Simulation summary

With RPBE//rev-vdW-DF2, we obtain for the reaction Al(CH3CH(CH2)CH3)2(EtCp)* → Al(CH3CH(CH2)CH3)2* + (EtCp)* on Al-terminated RuAl(100) (remark: no saddle, and the path may rise further) a barrier along the proposed path, relative to the adsorbed reactant of 0.06 eV and a maximum energy along the proposed reaction path, relative to the gas-phase reactant of 0.15 eV.

With DFT-HSE06, we obtain for O interstitial in amorphous In-Zn-O (In:Zn = 1:1) (peroxo site, q = 0 geometry: d(O–Zn) = 1.96 Å, d(O–In) = 2.13 Å, d(O′–Zn) = 1.92 Å, d(O′–In) = 2.35 Å, E_F = E_C, vs. ½O2) (remark: a learned potential made the glass; not checked against measurements, and a related check on crystals missed; one site in one model) a defect formation energy, q = 0 of 0.88 eV and a defect formation energy, q = -2 of -0.52 eV.

Calculations on the reaction HfH2F(g) + e⁻ → HfHF⁺(g) + H(g) + 2e⁻ with PBE0-D3(BJ)//ωB97X-D3(BJ) (remark: not checked against measurements; a structure keeps a stray imaginary mode) yield a thermochemical reaction threshold ΔE(0 K) of 10.28 eV.

Calculations on gaseous GaH2(NMe2) (name: (dimethylamido)dihydridogallium) with binary-encounter-Bethe (BEB) theory on Hartree-Fock orbitals with an ωB97M-V threshold (remark: not checked against measurements) yield an electron-impact TICS at 10 eV of 0.305 Å², an electron-impact TICS at 12 eV of 0.701 Å², an electron-impact TICS at 15 eV of 1.77 Å², an electron-impact TICS at 20 eV of 4.27 Å², an electron-impact TICS at 30 eV of 7.88 Å² and an electron-impact TICS at 50 eV of 10.9 Å².

With DFT-r2SCAN, we obtain for an O atom (bonded to 3 In and 1 Zn; 3.34 Å from the defect) at interstitial H (charge +1; as a hydroxyl; nearest metals In at 2.5 Å, In at 2.6 Å, In at 2.8 Å, Ga at 3.1 Å and In at 3.1 Å) in amorphous In-Ga-Zn oxide (In:Ga:Zn = 4:1:1) (remark: such values missed their lab check; a learned potential made the glass) an electric quadrupole coupling constant C_Q of the O-17 nucleus of 2.92 MHz and an electric-field-gradient (EFG) asymmetry η of 0.39.

Calculations on the reaction AlMe3 → AlMe2* + Me* (AlMe3 = trimethylaluminium) at a full inhibitor layer of acetic acid (bound by AcOH → C2H3O2* + ½ H2; 6.7 per nm²), less one molecule per cell, on clean Cu(111) (1.48 nm² surface unit cell) with r²SCAN+rVV10 (remark: not checked against measurements; from a constrained structure, not a true saddle; the inhibitors move aside, over an unknown barrier; the true top may be higher) yield a transition-state energy relative to the separated reactants of -0.45 eV, an activation barrier from the adsorbed state of 0.79 eV and a ΔE_TS = E_TS(with inhibitor) − E_TS(without inhibitor), best site on each surface of 0.46 eV.

Calculations on the first-formed intermediate in the aqueous reaction of HF with the GeO2 model cluster Ge(OH)3-OGeH3 that cleaves the germanium–oxygen bond (3 further explicit waters, etchant at 1 mol/L, associative path; at this point: adduct) with ωB97M-V/SMD//B3LYP-D4 yield a Wiberg bond order (WBO) of the germanium–oxygen bond to the leaving group of 0.57, an IAO charge on the central Ge atom of 1.76 e, an IAO charge on the leaving O of -0.89 e and a Ge-F Wiberg bond order (new bond) of 0.46.

With ωB97M-V/SMD//B3LYP-D4, we obtain for Ge–N bond breaking by HF2⁻(aq) in the Ge(OH)3-NHGe(OH)3 cluster model of an oxidized Ge nitride surface (3 extra explicit H2O, [etchant] = 1 M, associative pathway) (remark: this method missed its lab check; the change with temperature is unreliable) a ΔG‡ at 80 °C (maximum rise in G from the reactants or any prior minimum) of 36.3 kJ mol⁻¹ and a base-10 logarithm of the per-bond Eyring rate in s⁻¹ at 80 °C and an etchant concentration of 1 mol L⁻¹ of 7.5.

With RPBE//r²SCAN+rVV10, we obtain for the reaction MoO2Cl2 → MoOCl2* + O* (dissociative adsorption) on clean Pt(111) (surface cell area 1.07 nm²) (remark: not checked against measurements; its electronic state is in doubt) a reaction energy for the lowest-energy site found, from separated reactants to product of 1.07 eV.

Calculations on the reaction Si-H* + SiHCl3 → Si-SiHCl2* + HCl (ligand exchange on a hydrogen-ended surface) on dimerized Si(100)-(2×1), θ(H) = 1 ML, one H on every dimer atom (surface cell area 1.18 nm²) with ωB97M-V//r²SCAN+rVV10 (remark: not checked against measurements) yield a binding energy before reaction (negative if bound) of -0.36 eV, an overall reaction energy, from separated reactants to separated products of 0.55 eV, a reaction energy ΔE, separated reactants → adsorbed products (before desorption) of 0.36 eV and an E_des of the gaseous product of 0.19 eV.

Calculations on the gas-phase reaction GeH3(NHtBu) → GeH3(NH2) + Me2C=CH2 with r²SCAN-D4//PBE0-D3(BJ) (remark: not checked against measurements) yield a ΔH_rxn at 298 K of 61.3 kJ mol⁻¹.

With a collision-limit estimate on CCSD(T)//PBE0-D3(BJ), we obtain for the gas-phase reaction Li(dmap) → Li + dmap (dmap: 1-dimethylamino-2-propoxo) (remark: not checked against measurements) an upper bound on log10(k∞/s⁻¹) at 200 °C of -30.3, an upper bound on log10(k∞/s⁻¹) at 300 °C of -22.1 and an upper bound on log10(k∞/s⁻¹) at 400 °C of -16.3.